DFT results

- GeSb2Se4, 2D slab, untwisted bilayer, Se over a subsurface Se site of the other layer: rev-vdW-DF2 (remark: doubtful: the k-mesh, or the interpolation on it, may be too coarse) vacuum work function 5.77 eV